Within r2SCAN+rVV10, ClIPd (P3m1, No. 156) is found to have a calculated difference between the minimum direct gap and the fundamental band gap of the freestanding monolayer of 0.21 eV, a monolayer ionization potential of 6.15 eV, a vacuum potential step across an isolated monolayer of 0.90 eV, a calculated E$_g$(monolayer) − E$_g$(bulk) of 0.44 eV and a net sheet magnetisation of a free-standing layer of 0 μB per nm².
Within r²SCAN, AcLaO$_6$Ti$_2$ (R32, No. 155) is found to have a volumetric mass density of 7.32 g/cm3, an energy relative to competing phases of 10 meV per atom, a crystal binding energy relative to isolated atoms of 6.89 eV/atom and a density of states at the Fermi level of 0.33 per eV per atom.
AlOs$_3$Sc$_2$ (P6$_3$/mmc, No. 194) was studied in r²SCAN, where its volumetric mass density equals 11.55 g/cm3, its crystal binding energy relative to isolated atoms equals 6.49 eV/atom and its density of states at the Fermi level equals 0.87 per eV per atom.
La$_2$PtSe$_4$ (I$\bar{4}$2d, No. 122) was studied in GGA-PBEsol, where its volume per atom equals 29.4 Å^3/atom.